Calculated properties

| Crystal | Symmetry | Case | Theory | Vacuum work function [eV] | measured |
|---|---|---|---|---|---|
| LaNb2O6 (301) | Pnma, no. 62 | - | DFT-r2SCAN | 3.12 | - |
| Hf4Ta3 (10-12) | P6/mmm, no. 191 | - | DFT-r2SCAN | 3.90 | - |
| Mn2Co4GeAs (112) | P4/mmm, no. 123 | - | DFT-r2SCAN | 4.48 | - |
| HfRu3 | Pm-3m | (211) surface | DFT-r2SCAN | 4.29 | - |
| tetragonal WSi2 (101) | - | - | DFT-r2SCAN | 5.12 | WSi2 (I4/mmm): work function 4.7 eV (300 K) |
| Mn4NiPt3 | I4/mmm | (112) surface | DFT-r2SCAN | 4.40 | - |
| Nb2Fe (10-14) | P-3m1, no. 164 | - | DFT-r2SCAN | 3.85 | - |
| LuCoC (101) | P21/c, no. 14 | no spin | DFT-PBEsol | 3.16 | - |
| Zr4IrSi4 (114) | C2/m, no. 12 | - | DFT-r2SCAN | 4.21 | - |
| ZrTiCr2Ge2 | P21/m | (101) surface | DFT-r2SCAN | 3.92 | - |
| rock salt CdTe (100) | Fm-3m, no. 225 | - | r2SCAN+rVV10 | 5.05 | CdTe (F-43m): work function 5.7 eV (p-type) |
| V3BO (001) | Cmcm, no. 63 | - | DFT-r2SCAN | 3.72 | - |
| Hf2Se3 (111) | Fddd, no. 70 | - | DFT-r2SCAN | 4.43 | - |
| MgCoNi (013) | Imma, no. 74 | - | DFT-r2SCAN | 4.03 | - |
| Li5Cd2In2Bi5 (100) | C2/m, no. 12 | - | r2SCAN+rVV10 | 3.90 | - |
| FeCo3 (010) | Immm, no. 71 | - | DFT-r2SCAN | 4.86 | - |